Task: estimate the DFT (r2SCAN) result for Mn2Bi3Sb3O14 (R-3m).
Answer: computed lowest unoccupied minus highest occupied band energy on the Brillouin-zone sampling grid (can exceed the band gap, 0 if smaller than 0.1 eV) 1.22 eV

Q: What does DFT (LDA) give for TiW$_2$HfSi$_4$ (Pmm2, orthorhombic) (ε$_{biax}$ = +1.2% in the (001) plane)?
A: The electronic DOS in a window of about ±0.2 eV centered on the Fermi energy is 0.393 states/eV per atom, the strain-induced change in total energy is 4.711 meV per atom and the half-trace of the in-plane stress tensor (compression negative) is 4.194 GPa.

Task: estimate the PET-OMat-S (machine-learned potential) result for Zn6S3SeTe2 (P3m1).
Answer: bulk modulus B$_0$ 54 GPa

Task: estimate the DFT (PBE) result for SrLaFeO4 (Cmcm).
Answer: electronic DOS in a window of about ±0.4 eV centered on the Fermi energy 0.312 states/eV per atom and spin polarization near the Fermi level -51.65 %

Task: estimate the MEAM (force field) result for MnFeNi2 (Pmm2) (-3.6% uniaxial strain along [100], other dimensions held).
Answer: strain-induced change in total energy 14.99 meV per atom and uniaxial stress (+ tensile, − compressive) -12.28 GPa

Task: estimate the DFT (PBE) result for CdHgPCl (Pmm2, orthorhombic) (ε$_{biax}$ = -2.4% in the (010) plane).
Answer: first-shell Hg bond distance (max.) 2.445 Å and ε$_{zz}$ (z normal to the (010) plane) 0.907 %

Task: estimate the GLLB-SC result for a 2D sheet of SnBiSbTe$_4$ (isotropic in-plane strain of -1.5%).
Answer: electron band mass 0.13 m0

Task: estimate the DFT (LDA) result for VSnSe4 (P-3m1) (-3.6% biaxial strain in the (0001) plane, other dimensions held).
Answer: magnetization M 0.13 μB per atom

Q: What does EAM (force field) give for Ta2MoCo9 (R3m)?
A: The volume per atom is 12.2 Å^3/atom.

Q: What does GFN1-xTB (tight binding) give for MoSi4C5 (P3m1) (-1.5% uniaxial strain along [0001])?
A: The electronic DOS in a window of about ±0.2 eV centered on the Fermi energy is 0.231 states/eV per atom, the strain-induced change in total energy is 2.352 meV per atom and the uniaxial stress (+ tensile, − compressive) is -4.911 GPa.

Task: estimate the DFT (PBEsol) result for a sheet of TaS2 (+1.2% biaxial strain in its plane) (remark: without LO-TO splitting).
Answer: maximum zone-center phonon frequency (no LO-TO splitting) 390 cm-1

Task: estimate the WC result for CuNi$_2$O$_3$ (P$\bar{3}$m1, trigonal).
Answer: magnetization M 0.48 μB per atom

Task: estimate the DFT (PBE) result for Hf$_3$Nb$_5$N$_8$ (Fmm2, orthorhombic) (ε$_{biax}$ = +3% in the (001) plane) (remark: doubtful: the average over energy may be far from the value at the Fermi level itself, and can even change the other way).
Answer: electronic DOS in a window of about ±0.4 eV centered on the Fermi energy 0.337 states/eV per atom

Q: What does DFT (PBEsol) give for Na$_2$AuSn (F$\bar{4}$3m, cubic)?
A: The electronic DOS in a window of about ±0.2 eV centered on the Fermi energy is 0.349 states/eV per atom and the average v$_F$ is 7.501 10⁵ m/s.

Task: estimate the rev-vdW-DF2 result for LiMg6MnO8 (P4/mmm) (+2% biaxial strain in the (100) plane).
Answer: magnetization M 0.25 μB per atom

Q: What does DFT (r2SCAN) give for Na$_4$RuPtSb$_4$ (C2/m, monoclinic) (ε_[010] = +0.75%, uniaxial) (remark: doubtful)?
A: The unit-cell edge length a is 14.08 Å.